| Formula | System | Functional | Remark | Result |
|---|---|---|---|---|
| C_i near the SiO2/4H-SiC(1-100) interface | d = 0.6 Å from interface 2 (a-SiO2 side), C_1O_1 neighbour shell at q = +2, C_1Si_2 at q = -2 | HSE06 hybrid DFT | one site in one model; this method missed its lab check | transition level above valence band of amorphous SiO2 (+1/0) 4.05 eV; transition level below conduction band of amorphous SiO2 (+1/0) 3.42 eV; transition level above valence band of 4H-SiC (0/-1) 2.94 eV; transition level below conduction band of 4H-SiC (0/-1) 0.20 eV; transition level above valence band of amorphous SiO2 (0/-1) 5.42 eV; transition level below conduction band of amorphous SiO2 (0/-1) 2.05 eV |
| an Al vacancy near the interface of SiO2 on the polar faces of Al0.25Ga0.75N | 5.8 Å into the Al0.25Ga0.75N from interface 1, the metal face, (0001), of Al0.25Ga0.75N against SiO2, at a site bonded to 4 N | HSE06 hybrid DFT | one site in one model; the defect moves or rebonds away from this site; not converged with the cell's size; an unsure charge correction; this method missed its lab check | transition level above valence band of amorphous SiO2 (+3/0) 2.12 eV; transition level below conduction band of amorphous SiO2 (+3/0) 5.35 eV |